| Formula | Space group | System | Method | Remark | Result |
|---|---|---|---|---|---|
| amorphous In-Ga-Zn oxide (In:Ga:Zn = 1:2:1) | - | O atom (bonded to 3 In and 1 Zn at 1.96 to 2.39 Å), defect-free, quenched sample 8 | r²SCAN with semicore states | such values missed their lab check; a learned potential made the glass; the sign means little, as η is near 1 | quadrupole coupling C_Q of ¹⁷O -2.20 MHz |
| amorphous In-Ga-Zn oxide (In:Ga:Zn = 4:1:1) | - | In atom (neighbours O at 2.09, 2.13, 2.14 and 2.19 Å; H at 1.95 Å; nearest metal In at 3.15 Å; 1.95 Å from the defect) at an O vacancy holding two H (charge +2; as one H on metal and a hydroxyl; the missing O was bonded to 3 In and 1 Zn; nearest metals In at 2.1 Å, In at 2.3 Å, Zn at 2.3 Å, In at 2.6 Å and Ga at 3.3 Å) | LAK on r²SCAN geometries | such values missed their lab check, which had only other elements; a learned potential made the glass | quadrupole coupling C_Q of ¹¹⁵In 281 MHz; field-gradient asymmetry η 0.42 |
| amorphous indium gallium zinc oxide with an atomic ratio of In:Ga:Zn = 1:1:2 | - | Zn atom (bonded to 4 O; 3.80 Å from the defect) at an O vacancy holding one H (charge -1; as H on metal; the missing O was bonded to 2 Ga and 1 Zn; nearest metals Ga at 1.5 Å, Ga at 1.7 Å, Zn at 2.1 Å, Zn at 3.2 Å and Zn at 3.4 Å) | DFT-r2SCAN | such values missed their lab check; a learned potential made the glass; metals trap two of the electrons, and in HSE06 such forms are almost never as stable as charge +1 | quadrupole coupling C_Q of ⁶⁷Zn -36.3 MHz; field-gradient asymmetry η 0.68 |
| ligand-exchange pathway from MoHF$_{5}$ + SiH$_{4}$ to MoH$_{2}$F$_{4}$ + SiH$_{3}$F in the gas phase | - | - | PBE0-D3(BJ)//ωB97X-D3(BJ) | not checked against measurements; a lower saddle may exist | activation enthalpy at 298 K (from separated reactants, singlet path) 55.6 kJ/mol |
| aluminum nitride | - | Fe-on-Al substitution (Fe$_{\mathrm{Al}}$), μ$_{tot}$(q = +1) = 4 μB, μ$_{tot}$(q = 0) = 5 μB | HISS + one-dimensional multiphonon theory with HSE06 coupling | near or past the s-wave limit, so it only shows fast capture; such values missed their lab check badly, and real capture can be far faster | direct multiphonon capture cross-section at 300 K (hole capture at charge 0) 3.8e-14 cm² |
| non-crystalline In-Zn oxide of metal composition In:Zn = 1:5 | - | O atom (bonded to 4 Zn; 2.88 Å from the defect) at an O vacancy with one H 4.0 Å away (charge -1; as H on metal; the missing O was bonded to 4 Zn; the metals nearest to the vacant site are In at 1.9 Å, Zn at 2.0 Å, Zn at 2.0 Å, Zn at 2.0 Å and In at 3.2 Å) | DFT-r2SCAN | such values missed their lab check; a learned potential made the glass; it may ionize in a larger cell; metals trap two of the electrons, and in HSE06 such forms are almost never as stable as charge +1 | quadrupole coupling C_Q of ¹⁷O -1.65 MHz; field-gradient asymmetry η 0.82 |
| bare Rh(111) | - | C atom (in C8H13Pt; bonded to 3 C and Pt) of the adsorbed product of the step Pt(MeCp)Me3 → Pt(MeCp)Me2* + Me*, coverage 1.01 per nm² | RPBE ΔSCF on r²SCAN+rVV10 geometries | its lab check passed, but had no case like this; the product may have lower forms; a charge-transfer final state, so the main line may lie higher | core-level C 1s binding energy (from the Fermi level, calibrated to one measured line) 283.96 eV |
| clean Ru(0001) | - | band of the antisymmetric deformation of CH3 bonded to O (2 modes per cell) at the reacting site before the step OMe* → H2C=O* + H* (earlier: OMe is adsorbed alone), 1.0 nm² per periodic cell | r²SCAN+rVV10 | such values missed their lab check in r2SCAN+rVV10 | harmonic wavenumber (intensity-weighted mean) 1464 cm-1; harmonic wavenumber with D in place of H 1058 cm-1 |
| clean a-Al$_{2}$O$_{3}$ slab | - | C atom (bonded to H and 2 C) of intact adsorbed acetylacetone (enol), adsorbate coverage of 0.90 per nm² | r²SCAN ΔSCF on r²SCAN+rVV10 geometries | not checked against measurements; one small patch, and a learned potential made the glass; at best metastable, as a reacted form is lower | core-level C 1s binding-energy shift (relative to C bonded to H and 2 C in gaseous Hacac) -0.39 eV; initial-state part of the C 1s shift (relative to C bonded to H and 2 C in gaseous Hacac) 0.50 eV; final-state (screening) part of the C 1s shift (relative to C bonded to H and 2 C in gaseous Hacac) -0.89 eV |
| amorphous indium gallium zinc oxide with an atomic ratio of In:Ga:Zn = 5:1:3 | - | O atom (bonded to 1 In, 1 Ga and 1 Zn; 3.23 Å from the defect) at interstitial H (charge +1; as a hydroxyl; nearest metals Ga at 2.5 Å, In at 2.6 Å, In at 2.6 Å, In at 2.9 Å and In at 3.1 Å) | DFT-r2SCAN | such values missed their lab check; a learned potential made the glass | quadrupole coupling C_Q of ¹⁷O 5.15 MHz; field-gradient asymmetry η 0.55 |
| cleavage of surface-bound AlH into adsorbed Al and H atoms on the Al-terminated (10-11) facet of Ni$_{2}$Al$_{3}$ | - | - | rev-vdW-DF2 | this method puts whole depositions too far uphill | reaction energy (each species adsorbed separately) -0.22 eV |
| the product complex of the gas-phase ligand exchange Sc(N(CH3)2)3 + Si2H6 → ScH(N(CH3)2)2 + CH3N(CH3)SiH2SiH3 | - | singlet | PBE0-D3(BJ)//ωB97X-D3(BJ) | not checked against measurements | enthalpy at 298 K relative to the separated reactants -60.3 kJ/mol |
| bare r-GeO$_{2}$(110) (r = rutile) | - | reaction Ge(hfac)3* + Hhfac(g) → Ge(hfac)4* + H* (on O) at a top Ge atom (originally bonded to 5 O), 1.43 nm² slab cell | RPBE//r²SCAN+rVV10 | not checked against measurements; a state may be metastable; crowded by its periodic images; sensitive to the slab's thickness | reaction energy of the ligand's uptake 0.62 eV |
| ZrSi2 | Cmcm | Cl migration by the interstitial mechanism, at rest Cl takes a site of Si and pushes that atom out, in the fastest direction, along [100], under 1 bar each of HCl and H2, as if the solution stayed dilute and no compound formed | r²SCAN+rVV10 + harmonic transition-state theory on rescaled r²SCAN geometries and vibrations | not checked against measurements; one saddle of the network is mostly a move of host atoms, with an assumed prefactor; reaching this path from the most stable site may cost more | log10 of the permeability in atoms/(m s) (100 °C) -62.1; log10 of the permeability in atoms/(m s) (400 °C) -26.9; log10 of the permeability in atoms/(m s) (800 °C) -10.4 |
| anatase TiO$_{2}$(101) with a fluorinated surface of 5.2 terminal and 5.2 bridging F per nm² | - | etch step *TiF + HCl(g) → *TiF-Cl + H (on 1 O), where Cl is shared with Ti (HCl splitting its H-Cl bond), at a site with one Ti that starts bonded to O at 1.86, O at 1.93, O at 1.93, O at 1.96, O at 2.00 and F at 1.98 Å, 1.16 nm² cell | RPBE//r²SCAN+rVV10 | not checked against measurements; a lower path may exist | activation barrier (from the adsorbed state) 2.45 eV; transition-state energy (relative to the separated reactants) 2.53 eV; reverse barrier 0.47 eV; overall barrier (largest rise from any state to a later one) 2.53 eV |
| OH-terminated amorphous SiO$_{2}$ (4.1 OH nm⁻²) | - | C atom (in C16H41HfN4; bonded to 2 H, N and C; C-N 1.49 Å, C-C 1.51 Å; one of 3 alike) of reacted Hf(NEt2)4 (turned into C16H41HfN4 (with H from the slab, on O)), adsorbate coverage of 0.34 per nm² | r²SCAN ΔSCF on r²SCAN+rVV10 geometries | not checked against measurements; one small patch, and a learned potential made the glass; the surface is metastable, as it has a lower form; other products may be lower | core-level C 1s binding-energy shift (relative to C bonded to 2 H, N and C in gaseous Hf(NEt2)4, a mean over 8 such atoms) 0.83 eV; initial-state part of the C 1s shift (relative to C bonded to 2 H, N and C in gaseous Hf(NEt2)4, a mean over 8 such atoms) 1.08 eV; final-state (screening) part of the C 1s shift (relative to C bonded to 2 H, N and C in gaseous Hf(NEt2)4, a mean over 8 such atoms) -0.25 eV |